NpWO₆ [I4/m] | r2SCAN+U | calculated electronic band gap: 1.6 eV
Cu₂Ge₃O₈ [C2/m] | r2SCAN+U | magnetic moment per atom: 0.0 μB per atom